Ba₃PbO₄ (space group #12) | r2SCAN meta-GGA | E_f -2.4 eV per atom
Ni₂(SeO₃)F₂ (space group #62) | r2SCAN+U shifted to the HSE06 gap | refractive index along the a axis at 589 nm 1.87 | refractive index along the b axis at 589 nm 1.91 | n (E ∥ c, λ = 589 nm) 1.79
Mg3RuRh2Ga3 (space group P-62m) | r2SCAN meta-GGA | 4d-projected electron count per Ru site in the occupied bands 7.7 | occupied Ru 4d band centre relative to EF -2.02 eV | 4d-projected electron count per Rh site in the occupied bands 8.7 | occupied Rh 4d band centre relative to EF -2.29 eV | 4s-projected electron count per Ga site in the occupied bands 1.3 | occupied Ga 4s band centre relative to EF -6.75 eV
Y₂IrPdSi₄ (space group #38) | r2SCAN meta-GGA | σ_abs/V for a small spherical nanoparticle in water at λ = 400–700 nm 19 μm²/μm³ | σ_abs/V for a small spherical nanoparticle in water at λ = 700–1350 nm 7.0 μm²/μm³
CoSbO₂Br (space group #11) | r2SCAN+U+rVV10 shifted to the HSE06 gap | long-wavelength refractive index 2.22 | high-frequency dielectric constant ε∞ 4.91 | RI at 589 nm 2.30 | long-wavelength Δn 0.146 | 589 nm birefringence 0.169 | reciprocal dispersive power 20
La₆BiSb₂Se₃ (space group #12) | r2SCAN+rVV10 | occupied Bi 6p band centre relative to EF -2.24 eV | 5s-projected electron count per Sb site in the occupied bands 1.5 | occupied Sb 5s band centre relative to EF -9.21 eV | 5p-projected electron count per Sb site in the occupied bands 3.7 | occupied Sb 5p band centre relative to EF -2.38 eV | 4p-projected electron count per Se site in the occupied bands 4.5
IrBr₃ (space group #12) | HSE06 hybrid DFT | calculated smallest direct band-gap energy Eg,dir 2.84 eV | calculated fundamental gap including spin–orbit effects 2.73 eV | calculated spin-orbit-corrected direct band-gap energy 2.78 eV
LaSc3Pt2 (space group Pmc21) | r2SCAN meta-GGA | density of electronic states at εF 0.59 per eV per atom
Sr₂Ag₃Zn₅ (space group #115) | r2SCAN meta-GGA | ħω_p 5.07 eV | RMS Fermi velocity 7.02 ×10⁵ m/s | ρλ 14.5 ×10⁻¹⁶ Ω m² | ħω_p,min 4.20 eV | maximum plasma energy ħω_p 5.45 eV | ρλ along the most favorable axis 12.1 ×10⁻¹⁶ Ω m²
CsNbS₆ (space group #9) | r2SCAN+rVV10 | me* 3.80 mₑ
Ba₃OSe₂ (space group #15) | r2SCAN+rVV10 | nearest-neighbour bond length d(Ba–O) 2.45 Å | nearest-neighbour bond length d(Ba–Se) 3.28 Å
BaMg₂In₄Al (space group #166) | r2SCAN meta-GGA | principal EFG component Vzz at the Ba site -2.15 ×10²¹ V/m² | EFG asymmetry parameter η at the Ba site 0.00 | size of the Ba NMR quadrupolar coupling CQ 12.3 MHz | position of the highest-frequency peak in the barium NQR spectrum 6.13 MHz | principal EFG component Vzz at the Mg site 0.31 ×10²¹ V/m² | EFG asymmetry parameter η at the Mg site 0.00
Ba₂PdAu₃Al₄ (space group #115) | r2SCAN meta-GGA | ⟨q_Bader⟩(Ba) 1.26 e | ⟨q_Bader⟩(Pd) -1.42 e | ⟨q_Bader⟩(Au) -2.23 e | ⟨q_Bader⟩(Al) 1.39 e
Mg5AgIn2Ga2 (space group P4/mbm) | r2SCAN meta-GGA | worst-axis resistivity scaling figure of merit ρ0 × λ 20.5 ×10⁻¹⁶ Ω m²
Ba3Ru2Sn7 (space group Cmmm) | r2SCAN meta-GGA | ⟨q_Bader⟩(Ba) 1.19 e | ⟨q_Bader⟩(Ru) -0.89 e | ⟨q_Bader⟩(Sn) -0.26 e
CsLiCeO₃ (space group #63) | r2SCAN meta-GGA | me* 27.00 mₑ